Computed values

Compound, Space group, System, Method, Remark, Result, observed
NaLi3Br4, Pm-3m, -, PBE+D3(BJ), doubtful, hole effective mass (harmonic mean over directions) 0.887 m_e, -
half-Heusler ScNiSb, "F4̄3m, no. 216", -, rSCAN, -, hole effective mass (harmonic mean over directions) 0.317 m_e, -
antifluorite Rb2Se, Fm-3m, -, DFT (PBEsol), doubtful, hole effective mass (harmonic mean over directions) 2.344 m_e, -
CaAl₂C₂, "P3̄m1, no. 164", -, WC, -, hole effective mass (harmonic mean over directions) 0.475 m_e, -
hexagonal La₂O₂S, -, -, DFT-LDA, -, hole effective mass (harmonic mean over directions) 1.516 m_e, -
ScAgSe₂, "P3̄m1, no. 164", +1.5% biaxial strain in the (0001) plane, AM05, -, hole effective mass (harmonic mean over directions) 0.243 m_e; E_strained − E_unstrained 3.345 meV atom⁻¹; mean biaxial stress (tension positive) 1.668 GPa, -
AgNO₃, "R3̄c, no. 167", on the lattice of NaNO3, PBE+D3, -, hole effective mass (harmonic mean over directions) 2.234 m_e, -
antifluorite Na2Se, Fm-3m, -, GLLB-SC, doubtful, hole effective mass (harmonic mean over directions) 1.085 m_e, -
rock-salt SrS, -, "+3.6% biaxial strain in the (001) plane, other dimensions held", DFT (PBE), -, hole effective mass (harmonic mean over directions) 0.547 m_e, -
Ruddlesden-Popper Sr₂TiO₄, -, "-3% biaxial strain in the (001) plane, other dimensions held", DFT (PBE), doubtful, hole effective mass (harmonic mean over directions) 1.404 m_e, -
antifluorite Rb₂S, "Fm3̄m, no. 225", "+2.25% uniaxial strain along [001], other dimensions held", DFT (r2SCAN), doubtful, hole effective mass (harmonic mean over directions) 2.849 m_e, -
cubic GaP, -, -1.2% biaxial strain in the (001) plane, DFT (PBEsol), -, hole effective mass (harmonic mean over directions) 0.210 m_e; modulus of rigidity (Hill average) 53.44 GPa; E_VRH 133.9 GPa; E_strained − E_unstrained 2.709 meV atom⁻¹; mean biaxial stress (tension positive) -1.795 GPa, "unstrained GaP (F-43m): hole mass 0.5 m_e (mean value), shear modulus 56.5 GPa, Young's modulus 142 GPa"
InGa₂AlP₄, "P4̄m2, no. 115", -, PBE+D3, -, hole effective mass (harmonic mean over directions) 0.227 m_e, -
CaMg₂Sb₂, "P3̄m1, no. 164", -, DFT-LDA, -, hole effective mass (harmonic mean over directions) 0.205 m_e, -
C, Fd-3m, -0.8% uniaxial strain along [001], GFN1-xTB (tight binding), -, "hole effective mass (harmonic mean over directions) 0.418 m_e; E_strained − E_unstrained 1.080 meV atom⁻¹; σ (uniaxial, tension positive) -7.759 GPa", "unstrained C (diamond, Fd-3m): hole mass 0.75 m_e (300 K, density-of-states)"
B1 CaO, -, +1.2% biaxial strain in the (001) plane, DFT (r2SCAN), -, hole effective mass (harmonic mean over directions) 0.888 m_e; E_strained − E_unstrained 2.773 meV atom⁻¹; mean biaxial stress (tension positive) 2.926 GPa, -
rock-salt NaF, -, at 3 GPa, DFT (PBEsol), -, hole effective mass (harmonic mean over directions) 2.220 m_e, -
ZnSiN2, P3m1, +1% biaxial strain in the (10-10) plane, DFT (PBE), -, hole effective mass (harmonic mean over directions) 0.539 m_e; E_strained − E_unstrained 2.212 meV atom⁻¹; mean biaxial stress (tension positive) 3.362 GPa, -
GaAl₂P₂As, "I4̄m2, no. 119", -, mBJ, -, hole effective mass (harmonic mean over directions) 0.336 m_e, -
calcite-type InBO₃, "R3̄c, no. 167", -, DFT (PBEsol), -, hole effective mass (harmonic mean over directions) 1.538 m_e; modulus of rigidity (Hill average) 72.16 GPa; E_VRH 189.2 GPa; elastic stiffness constant C11 320.3 GPa; elastic stiffness constant C12 139.6 GPa, -
CaZn₂P₂, "P3̄m1, no. 164", -, LDA (VWN), -, hole effective mass (harmonic mean over directions) 0.210 m_e, -
zinc-blende InP, F-43m, at 2 GPa, rSCAN, -, hole effective mass (harmonic mean over directions) 0.179 m_e, InP (F-43m) at ambient pressure: hole mass 0.64 m_e
ZrTiNi₂Sn₂, "P4̄m2, no. 115", -, DFT (PBE), -, hole effective mass (harmonic mean over directions) 0.774 m_e, -
MgGa2GeN4, I-4, -, DFT (r2SCAN), -, hole effective mass (harmonic mean over directions) 0.526 m_e, -
CaAlSiH, P3m1, -3% biaxial strain in the (0001) plane, PBEsol+D3, -, hole effective mass (harmonic mean over directions) 0.282 m_e; E_strained − E_unstrained 18.22 meV atom⁻¹; mean biaxial stress (tension positive) -6.005 GPa, -
zinc-blende BP, F-43m, at 6 GPa, GFN1-xTB (tight binding), -, hole effective mass (harmonic mean over directions) 0.241 m_e, -
ZnTeO₄, "P2/c, no. 13", -, DFT (PBEsol), doubtful, hole effective mass (harmonic mean over directions) 1.676 m_e, -
Al₂AsSb, "P4̄m2, no. 115", "+1.5% biaxial strain in the (001) plane, other dimensions held", PBE+D3(BJ), -, hole effective mass (harmonic mean over directions) 0.179 m_e; E_strained − E_unstrained 4.841 meV atom⁻¹; mean biaxial stress (tension positive) 1.969 GPa, -
cubic BAs, -, -2.4% biaxial strain in the (001) plane, DFT (r2SCAN), -, hole effective mass (harmonic mean over directions) 0.214 m_e; E_strained − E_unstrained 17.65 meV atom⁻¹; mean biaxial stress (tension positive) -8.651 GPa, -
MgAl2O4 spinel, Fd-3m, -, DFT (r2SCAN), -, hole effective mass (harmonic mean over directions) 2.616 m_e, -
HgZnS₂, "P3m1, no. 156", -, DFT (PBE), -, hole effective mass (harmonic mean over directions) 0.171 m_e, -
MgGeO2, R-3m, -, DFT (r2SCAN), -, hole effective mass (harmonic mean over directions) 0.538 m_e, -